Computed values

We ran RPBE on an individual Na atom on the (111) surface of Ni and found that its d(ad–Ni), shortest, most stable site is 2.86 Å, its height above the topmost atom of the clean surface at the most stable adsorption site is 2.50 Å, its Bader charge in the ground-state adsorption site is 0.80 e and its absolute Hirshfeld spin moment of the adatom at its most stable site is 0.03 μB. We ran r2SCAN+rVV10 on HfO₂ (orthorhombic, Pca21, polar) with 3.12% of the anions replaced by N and 3.12% by F (stress-free Hf₃₂O₆₀N₂F₂ supercell, uniform polarization switching with interchange of the polar and nonpolar layers) (remark: another path to the same state is lower) and found that its average volume per cation in the transition-state structure is 35.10 Å3 and its computed band-gap energy (at the transition state) is 4.9 eV. We ran LAK on r2SCAN geometries on an O atom (bonded to 4 Zn; 3.27 Å from the defect) at interstitial H (charge -1; as a hydroxyl; nearest metals Zn at 2.4 Å, In at 2.5 Å, Zn at 2.6 Å, In at 2.7 Å and Zn at 2.7 Å) in a-In-Zn-O (cation ratio In:Zn = 1:2) (remark: such values missed their lab check; a learned potential made the glass; it may ionize in a larger cell; metals trap two of the electrons, and in HSE06 such forms are almost never as stable as charge +1; the sign means little, as η is near 1) and found that its ¹⁷O quadrupole coupling C_Q (eQV_zz/h) is -2.31 MHz. We ran PBEsol on rescaled r2SCAN geometries on a free-standing (111) nanofilm (thickness 3.02 nm) of ScAl (space group Pm-3m, no. 221) (31 atomic layers, Al-terminated on both sides, T = 300 K, transport along [10-1]) (remark: not checked against measurements) and found that its ballistic conductance per unit width for a Fermi level shift of -0.2 eV is 10.8 G₀/nm, its ballistic conductance per unit width for a Fermi level shift of -0.1 eV is 10.0 G₀/nm, its ballistic conductance per unit width for a Fermi level shift of +0.1 eV is 10.7 G₀/nm and its ballistic conductance per unit width for a Fermi level shift of +0.2 eV is 11.2 G₀/nm. We ran rev-vdW-DF2 on atomic H adsorbed on Ni/Si-terminated NiSi(111) precovered with 1.3 (EtCp) per nm² (surface cell area 1.54 nm²) (remark: this method missed its lab check on clean surfaces; the clean surface's cell may differ in width) and found that its adsorption energy difference from the bare surface (positive if weaker) is -0.01 eV. When the (C_N–Mg_Al) defect complex in w-AlN (charge 0, spin 1, about Cs symmetry, nucleus: N with 4 Al at 1.87 to 1.92 Å, 3.11 Å from the atom with the most spin, mean of 2 alike) is calculated with PBEsol on HSE06 geometries (remark: the ground state is unsure), the isotropic part of the nitrogen-14 hyperfine tensor is 1.20 MHz, the ¹⁴N anisotropic hyperfine constant b (A∥ = a + 2b) is 1.87 MHz, the quadrupolar coupling constant CQ for nitrogen-14 is 0.41 MHz and the net spin within the atom's Voronoi cell is 0.068 electrons. We ran LAK ΔSCF on r2SCAN geometries on a Ga atom (neighbours O at 1.86, 1.91, 1.98 and 2.13 Å; H at 1.66 Å; nearest metal Zn at 3.15 Å; 1.66 Å from the defect) at an O vacancy holding two H (charge 0; as two H on metals; the missing O was bonded to 2 In, 1 Ga and 1 Zn; nearest metals In at 2.0 Å, In at 2.2 Å, Ga at 2.3 Å, Zn at 2.8 Å and Ga at 3.3 Å) in a-InGaZnO (In:Ga:Zn = 3:1:2) (remark: not checked against measurements; a learned potential made the glass; includes a lasting rearrangement of the glass) and found that its Ga 2p XPS binding energy shift vs. the mean over Ga atoms in the defect-free film is 0.04 eV. We ran ωB97M-V//ωB97X-D3(BJ) on gaseous BMe(OPh) (name: methyl(phenoxo)boron) (remark: not checked against measurements) and found that its AEA is 0.48 eV. When the reaction O-H* + O-B(OiPr)2* → (O)2B(OiPr)* + iPrOH (later ligand exchange; following O-H* + B(OiPr)3 → O-B(OiPr)2* + iPrOH; the grafted B is bonded to one O of the surface) on amorphous SiO₂ with a surface OH density of 4.1 nm⁻² (1.45 nm² supercell) is calculated with r2SCAN+rVV10 (remark: one patch of a glass that a learned potential made), the slab HOMO energy vs. vacuum before reaction is -7.53 eV, the pre-reaction slab LUMO (vs. vacuum) is -1.50 eV and the Δμz per cell at the TS relative to the surface before reaction (z along the outward normal) is 0.02 e Å. We ran hybrid DFT (HSE06) on Zn_C in cubic diamond (C) (charge 0, spin 1, about C2v symmetry, nucleus: Zn with 4 C at 1.78 to 1.84 Å, part of the defect, 1.84 Å from the atom with the most spin) (remark: the isotropic part lacks core polarization) and found that its principal component of A(⁶⁷Zn) with the smallest absolute value is -31.7 MHz, its principal component of A(⁶⁷Zn) with the second-largest absolute value is -35.0 MHz and its largest-magnitude principal value of the ⁶⁷Zn hyperfine tensor is -68.5 MHz. We ran DFT (r2SCAN) on an O atom (bonded to 1 In and 2 Ga; 3.16 Å from the defect) at an O vacancy holding one H (charge -1; as H on metal; the missing O was bonded to 3 In and 1 Zn; nearest metals Zn at 1.7 Å, In at 1.9 Å, In at 2.0 Å, In at 2.4 Å and Ga at 3.7 Å) in amorphous In-Ga-Zn oxide (In:Ga:Zn = 2:1:1) (remark: not checked against measurements; a learned potential made the glass; it may ionize in a larger cell; metals trap two of the electrons, and in HSE06 such forms are almost never as stable as charge +1; without the cell's charged background, about 0.2 eV higher per unit of positive charge; with the core hole its sign may differ) and found that its O 1s BE shift (initial state only) vs. mean O BE of the defect-free film is -0.32 eV and its O 1s binding energy shift in the initial-state approximation, relative to the same atom without the defect is -0.21 eV. We ran hybrid DFT (HSE06) on Zr on Hf's site next to interstitial O in monoclinic HfO2 (space group P21/c) (charge -1, spin 1/2, about C1 symmetry, nucleus: O with 1 O at 2.03 Å and 3 Hf at 2.08 to 2.20 Å, 2.03 Å from the atom with the most spin) (remark: this charge is never the stable one) and found that its integrated p spin density inside the atomic PAW sphere is 0.335 electrons. When interstitial F in NbC (space group Fm-3m) (most stable site, F takes a site of C and pushes that atom out, F next to 6 Nb and 4 C, host C displaced off the lattice sites, F taken from HF with release of H2) is calculated with DFT (r2SCAN) (remark: not checked against measurements; the defect's cell may have distorted, which slightly raises its energy), the solution energy E_sol excluding zero-point energy is 4.08 eV and the dissolution energy including zero-point vibrational energy is 4.01 eV. When the reaction CH2NCH2* → CH2NCH* + H* on Al-terminated Ni2Al3(10-11) is calculated with RPBE//rev-vdW-DF2, the Ea from the adsorbed reactant is 0.83 eV. We ran r2SCAN + transition-state theory with a kT/h prefactor on Si_2O≡Si dangling bond near the Si(001)/HfSiO₄ interface (0.7 Å into the Si from interface 1, the upper (001) face of Si against HfSiO4, total charge 0, reaction: Si-H + H′2 → Si-H′ + HH′) (remark: one path at one site in one model; the products have a lower arrangement; the same calculation in HSE06 missed its lab check) and found that its log10 of the ZPE-corrected reverse rate constant in s⁻¹ at 125 °C is -11.1 and its log10 of the ZPE-corrected reverse rate constant in s⁻¹ at 400 °C is -1.1. When a free-standing 1.1 nm thick (0001) film of NbSi2 (space group P6222) (5 atomic layers, 300 K, current along [11-20], by projection on atomic spheres) is calculated with DFT (r2SCAN), the layer-resolved ballistic conductance fraction (layer 1 from the top, mixed Nb–Si plane) is 27.6 %, the layer-resolved ballistic conductance fraction (layer 2 from the top, mixed Nb–Si plane) is 15.5 %, the layer-resolved ballistic conductance fraction (layer 3 from the top, mixed Nb–Si plane) is 11.8 %, the layer-resolved ballistic conductance fraction (layer 4 from the top, mixed Nb–Si plane) is 15.1 % and the layer-resolved ballistic conductance fraction (layer 5 from the top, mixed Nb–Si plane) is 30.1 %.